We ran DFT-LDA on rhombohedral NbCaN₂ in R-3m, no. 166 (compare: mixture) and found that its V_LDA is 11.56 Å3/atom and its energy of formation ΔE_f (DFT-LDA) is -1.567 eV per atom.